Computed values

- monoclinic BaMoO3(SeO3) (space group P21/c), Cl_O center, crystallographic site 4e, x/a = 0.49, y/b = 0.15, z/c = 0.33: HSE (+1/-1) CTL above the VBM 3.05 eV, (+1/-1) CTL below the CBM 1.37 eV
- BeSeO3·H2O (space group P212121), C on O's site, site 4a at 0.21 0.83 0.88: r²SCAN with HSE06 band edges (+4/+3) CTL above the VBM 0.63 eV, (+4/+3) CTL below the CBM 5.95 eV, (+3/+2) CTL above the VBM 0.84 eV, (+3/+2) CTL below the CBM 5.74 eV, (+2/+1) CTL above the VBM 1.75 eV, (+2/+1) CTL below the CBM 4.83 eV
- orthorhombic CuPdSbS3 (space group P212121), Te_Sb center: HSE (+1/0) CTL above the VBM 0.95 eV, (+1/0) CTL below the CBM 0.39 eV, (0/-1) CTL above the VBM 0.95 eV, (0/-1) CTL below the CBM 0.39 eV
- α-Mg3Bi2 (space group P-3m1), Al_Mg center, 2d position, fractional coordinates 1/3, 2/3, 0.37: HSE (+1/0) CTL above the VBM 0.24 eV, (+1/0) CTL below the CBM 0.00 eV
- benitoite-type KMgP3O9, Mg_K center: DD-RSH-CAM (+1/0) CTL above the VBM 7.11 eV, (+1/0) CTL below the CBM 3.02 eV, (0/-1) CTL above the VBM 8.20 eV, (0/-1) CTL below the CBM 1.93 eV
- trigonal Li4P2S6 (space group P-3m1), H_i center: DD-RSH-CAM (remark: further charges may be stable) (+1/-1) CTL above the VBM 2.23 eV, (+1/-1) CTL below the CBM 2.19 eV
- orthorhombic La3CuO2S3 (space group Pnma), V_Cu center: DD-RSH-CAM (remark: further charges may be stable) (0/-1) CTL above the VBM 0.54 eV, (0/-1) CTL below the CBM 1.62 eV
- monoclinic Li2HfO3 (space group C2/c), V_O center, 8f (0.23, 0.42, 0.51): HSE (remark: further charges may be stable) (+2/+1) CTL above the VBM 3.78 eV, (+2/+1) CTL below the CBM 2.24 eV, (+1/0) CTL above the VBM 4.54 eV, (+1/0) CTL below the CBM 1.48 eV, (0/-2) CTL above the VBM 5.96 eV, (0/-2) CTL below the CBM 0.05 eV